DFT results

Formula  Symmetry  System  Theory  Result
tetragonal AlAuGeSe4  I-4, tetragonal  temperature: 600, bands: hse06, carriers: holes, doping: 19  AMSET without the carriers' screening of phonons (r²SCAN's bands fitted to HSE06's, with spin-orbit coupling)  AMSET thermopower at 600 K for 10¹⁹ cm⁻³ hole doping 543 μV K⁻¹; AMSET power factor S²σ at optimal hole doping at 600 K 12.3 μW/(cm K²); maximum p-type power factor along the best axis at 600 K from AMSET 13.7 μW/(cm K²); AMSET p-type PF_best/PF_worst at 600 K and the optimal doping for the best axis 1.4; figure of merit zT at 600 K and optimal hole doping, using an assumed value of κ_l 0.57
Cd2Se3S  Pm  -  AMSET without the carriers' screening of phonons (r²SCAN's bands fitted to HSE06's, with spin-orbit coupling)  AMSET thermopower at 600 K for 10¹⁹ cm⁻³ hole doping 425 μV K⁻¹; intrinsic hole–polar-phonon scattering rate at 600 K 204.3 per ps; POP share of the total hole scattering rate at 600 K (pure crystal) 95 %
tetragonal AlAu3CuGa3Te8  P-4, tetragonal  temperature: 600, bands: hse06, carriers: holes, doping: 19  AMSET without the carriers' screening of phonons (r²SCAN's bands fitted to HSE06's, with spin-orbit coupling)  AMSET thermopower at 600 K for 10¹⁹ cm⁻³ hole doping 343 μV K⁻¹; AMSET power factor S²σ at optimal hole doping at 600 K 21.5 μW/(cm K²); maximum p-type power factor along the best axis at 600 K from AMSET 22.8 μW/(cm K²); AMSET p-type PF_best/PF_worst at 600 K and the optimal doping for the best axis 1.2; figure of merit zT at 600 K and optimal hole doping, using an assumed value of κ_l 0.80
cubic calcium tin nitride CaSnN2  Fd-3m, cubic  temperature: 600, bands: hse06, carriers: holes, doping: 19  AMSET without the carriers' screening of phonons (r²SCAN's bands fitted to HSE06's, with spin-orbit coupling)  AMSET thermopower at 600 K for 10¹⁹ cm⁻³ hole doping 556 μV K⁻¹; AMSET power factor S²σ at optimal hole doping at 600 K 22.0 μW/(cm K²); maximum p-type power factor along the best axis at 600 K from AMSET 22.0 μW/(cm K²); AMSET p-type PF_best/PF_worst at 600 K and the optimal doping for the best axis 1.0; figure of merit zT at 600 K and optimal hole doping, using an assumed value of κ_l 1.00
tetragonal Ag2CdSiTe4  I-4, tetragonal  temperature: 600, bands: hse06, carriers: holes, doping: 19  AMSET without the carriers' screening of phonons (r²SCAN's bands fitted to HSE06's, with spin-orbit coupling)  AMSET thermopower at 600 K for 10¹⁹ cm⁻³ hole doping 395 μV K⁻¹; AMSET power factor S²σ at optimal hole doping at 600 K 15.7 μW/(cm K²); maximum p-type power factor along the best axis at 600 K from AMSET 15.9 μW/(cm K²); AMSET p-type PF_best/PF_worst at 600 K and the optimal doping for the best axis 1.0; figure of merit zT at 600 K and optimal hole doping, using an assumed value of κ_l 0.64
antiperovskite Sr3SbN  Pm-3m  temperature: 600, bands: hse06, carriers: holes, doping: 19  AMSET without the carriers' screening of phonons (r²SCAN's bands fitted to HSE06's, with spin-orbit coupling)  AMSET thermopower at 600 K for 10¹⁹ cm⁻³ hole doping 281 μV K⁻¹; AMSET power factor S²σ at optimal hole doping at 600 K 4.6 μW/(cm K²); maximum p-type power factor along the best axis at 600 K from AMSET 4.6 μW/(cm K²); AMSET p-type PF_best/PF_worst at 600 K and the optimal doping for the best axis 1.0; figure of merit zT at 600 K and optimal hole doping, using an assumed value of κ_l 0.21
Ba3CeTe7  Imm2  temperature: 600, bands: hse06, carriers: holes, doping: 19  AMSET without the carriers' screening of phonons (r²SCAN's bands fitted to HSE06's, with spin-orbit coupling)  AMSET thermopower at 600 K for 10¹⁹ cm⁻³ hole doping 523 μV K⁻¹; AMSET power factor S²σ at optimal hole doping at 600 K 3.1 μW/(cm K²); maximum p-type power factor along the best axis at 600 K from AMSET 4.1 μW/(cm K²); AMSET p-type PF_best/PF_worst at 600 K and the optimal doping for the best axis 1.6; figure of merit zT at 600 K and optimal hole doping, using an assumed value of κ_l 0.18
Ag2ZnSiTe4  I-42m  temperature: 600, bands: hse06, carriers: holes, doping: 19  AMSET without the carriers' screening of phonons (r²SCAN's bands fitted to HSE06's, with spin-orbit coupling)  AMSET thermopower at 600 K for 10¹⁹ cm⁻³ hole doping 315 μV K⁻¹; AMSET power factor S²σ at optimal hole doping at 600 K 14.7 μW/(cm K²); maximum p-type power factor along the best axis at 600 K from AMSET 16.4 μW/(cm K²); AMSET p-type PF_best/PF_worst at 600 K and the optimal doping for the best axis 1.5; figure of merit zT at 600 K and optimal hole doping, using an assumed value of κ_l 0.50
trigonal indium tin selenide In2SnSe4  P-3m1, trigonal  temperature: 600, bands: hse06, carriers: holes, doping: 19  AMSET without the carriers' screening of phonons (r²SCAN's bands fitted to HSE06's, with spin-orbit coupling)  AMSET thermopower at 600 K for 10¹⁹ cm⁻³ hole doping 213 μV K⁻¹; AMSET power factor S²σ at optimal hole doping at 600 K 12.1 μW/(cm K²); maximum p-type power factor along the best axis at 600 K from AMSET 17.6 μW/(cm K²); AMSET p-type PF_best/PF_worst at 600 K and the optimal doping for the best axis 14.2; figure of merit zT at 600 K and optimal hole doping, using an assumed value of κ_l 0.56
Cu3Au3Ta2Te8  R3m  temperature: 600, bands: hse06, carriers: holes, doping: 19  AMSET without the carriers' screening of phonons (r²SCAN's bands fitted to HSE06's, with spin-orbit coupling)  AMSET thermopower at 600 K for 10¹⁹ cm⁻³ hole doping 353 μV K⁻¹; AMSET power factor S²σ at optimal hole doping at 600 K 29.1 μW/(cm K²); maximum p-type power factor along the best axis at 600 K from AMSET 31.0 μW/(cm K²); AMSET p-type PF_best/PF_worst at 600 K and the optimal doping for the best axis 1.2; figure of merit zT at 600 K and optimal hole doping, using an assumed value of κ_l 1.11
CdZnSb2  P21/c  temperature: 600, bands: hse06, carriers: holes, doping: 19  AMSET without the carriers' screening of phonons (r²SCAN's bands fitted to HSE06's, with spin-orbit coupling)  AMSET thermopower at 600 K for 10¹⁹ cm⁻³ hole doping 274 μV K⁻¹; AMSET power factor S²σ at optimal hole doping at 600 K 22.7 μW/(cm K²); maximum p-type power factor along the best axis at 600 K from AMSET 34.7 μW/(cm K²); AMSET p-type PF_best/PF_worst at 600 K and the optimal doping for the best axis 2.7; figure of merit zT at 600 K and optimal hole doping, using an assumed value of κ_l 0.79
trigonal CdCuScTe4Tl2  P3m1, trigonal  temperature: 600, bands: hse06, carriers: holes, doping: 19  AMSET without the carriers' screening of phonons (r²SCAN's bands fitted to HSE06's, with spin-orbit coupling)  AMSET thermopower at 600 K for 10¹⁹ cm⁻³ hole doping 336 μV K⁻¹; AMSET power factor S²σ at optimal hole doping at 600 K 5.9 μW/(cm K²); maximum p-type power factor along the best axis at 600 K from AMSET 7.8 μW/(cm K²); AMSET p-type PF_best/PF_worst at 600 K and the optimal doping for the best axis 4.1; figure of merit zT at 600 K and optimal hole doping, using an assumed value of κ_l 0.29